Simulation summary

Crystal, Symmetry, System, Functional, DOS within ~0.4 eV of EF [states/eV per atom]
rhombohedral Nb-Mo-Al compound NbMoAl₁₀, R3̄, "Ta_Mo defect, 1 of 4 replaced", r2SCAN+rVV10, 0.218
PdPt3Se8, R-3, -, r²SCAN, 0.591
cubic NbSrKPO₆, F4̄3m, -, GGA-PBEsol, 0.372
tantalum molybdenum selenide (TaMo₃Se₈), -, free-standing 2D crystal, optB86b-vdW, 0.358
monoclinic BiSb₃Te₆, Cm, -, r²SCAN, 0.060
PdSi, P213, "Ge substituting for Si, 1 in 16", r²SCAN, 0.348
CoWP, Pnma, -, r²SCAN, 0.580
cubic Li-Pd-Ga compound LiPdGa₂, Fm3̄m, -, GGA-PBE, 0.233
rhombohedral ordered Hf₀.₅Ti₀.₅C, R3̄m, "neutral Ti_Hf defect, supercell size: 28 atoms", rSCAN, 0.143
monoclinic Pd₂Te₂SeS, Pm, "I_Se defect, 1 of 4 replaced", GGA-PBE, 0.465
hexagonal lanthanum aluminum iodide (La₂Al₂I), P6₃/mmc, "neutral Va_I defect, supercell size: 30 atoms", r²SCAN, 0.516
orthorhombic ReMoS₂Te₂, Imm2, "neutral Teᵢ defect, supercell size: 24 atoms", optB88-vdW, 0.341